[EAM (force field)] Ni5Al (#123) (remark: doubtful: it relaxed to a cell whose proportions differ from the given one's by over 8%): C11 = 87.13 GPa, C12 = 109.8 GPa, C13 = 95.83 GPa, C33 = 130.4 GPa, C44 = 83.44 GPa
[WC] Pb6S2SeTe3 (#12): enthalpy of formation = -0.44 eV/atom